Crystal; Space group; System; Method; Result; measured
Ba₂LaNbS₆; C2/m, #12; -; HSE06@PBE; computed band gap 1.86 eV; -
AgInCl₄; C2/m, #12; (100) plane strained biaxially by +1.5%, remaining dimensions unchanged; PBE+D3(BJ); "lowest optical phonon at the zone centre (negative if imaginary) 30.92 cm⁻¹; mean electronic relative permittivity 3.541; long-wavelength refractive index (mean over directions) 1.882"; -
ordered Hf₀.₇₅Zr₀.₂₅N; C2/m, #12; uniaxially strained by +1.5% along [010]; r²SCAN; "longest distance from N to its first shell of neighbours 2.319 Å; mean transverse strain -0.416 %"; -
LiNbO3-type magnesium metasilicate; -; -; GGA-PBE; "lattice constant a 4.877 Å; lattice constant c 12.57 Å; density 3.863 g/cm³; mean distance to the nearest neighbour 1.820 Å; shortest distance from O to its first shell of neighbours 1.771 Å; longest distance from O to its first shell of neighbours 2.138 Å"; MgSiO3 (phase not stated): density = 3.19 g/cm³ (monoclinic)